DFT results

Calculations on a Zn atom (bonded to 5 O at 1.91 to 2.16 Å) in a-InGaZnO4 at a low density of 5.53 g/cm³ (quenched sample no. 3, free of defects) with LAK on r²SCAN geometries (remark: such values missed their lab check; a learned potential made the glass) yield a zinc-67 quadrupolar coupling C_Q of -9.2 MHz.